Crystal, Case, Functional, Remark, Result
C on O's site near the interface of amorphous HfO2 on amorphous InGaZnO4, 0.9 Å into the amorphous InGaZnO4 from interface 1, HSE06, one site in one model; one charge is only metastable; the glass itself may hold the carrier; this method missed its lab check, transition level above valence band of amorphous InGaZnO4 (-1/-2) 2.81 eV
"near-interfacial V_O in model 2 of an amorphous SiO₂/InGaZnO₄ bilayer, both layers amorphous", "depth in a-SiO₂ = 0.4 Å, relative to interface 1", TASK, one site in one model; one charge is only metastable; the same calculation in HSE06 missed its lab check, transition level above valence band of amorphous InGaZnO4 (-1/-2) 2.72 eV
an O vacancy with added SH near the interface of amorphous Al2O3 on amorphous InGaZnO4, 0.6 Å into the amorphous Al2O3 from interface 1, HSE06, one site in one model; a metastable level; the passivant doesn't stay bonded at the defect; the defect moves or rebonds away from this site; includes a wider rearrangement of the stack; an unsure charge correction; its depth differs with its charge; this method missed its lab check, transition level above valence band of amorphous InGaZnO4 (+5/+4) 1.24 eV